- fourth transition state in the aqueous cleavage of the Ti-O bond of Ti(OH)3-OTi(OH)3 (a cluster model of TiO2) by H2O2 (keeping its O-O bond), 3 further explicit waters, etchant at 1 mol/L, a path on which the metal first binds the new group; at this point: H transfer: B3LYP-D4/C-PCM titanium–oxygen separation along the bond to the leaving group 1.994 Å, imag. freq. (abs. value) 672 cm-1
- the second intermediate in the aqueous cleavage of the Ti-O bond of TiF3-OTi(OH)3 (a cluster model of TiO2) by H3PO4, 3 further explicit waters, etchant at 1 mol/L, a path on which the metal first binds the new group; at this point: with the bond whole and a new group other than water on the metal: B3LYP-D4/C-PCM titanium–oxygen separation along the bond to the leaving group 2.095 Å